Q: What does r²SCAN+rVV10 give for CF3COOH on O-terminated TiN(111), with a full O layer occupying the next N layer's sites (molecularly adsorbed at 1.08 per nm²) (remark: an idealized termination; at best metastable, as a reacted form is lower in r2SCAN+rVV10)?
A: The shortest adsorbate-surface O(ads)···Ti(surf) contact (non-bonded) is 3.52 Å, the largest change in C-F bond length on adsorption is 0.006 Å, the largest change in C-O bond length on adsorption is -0.004 Å and the largest change in O-H bond length on adsorption is 0.003 Å.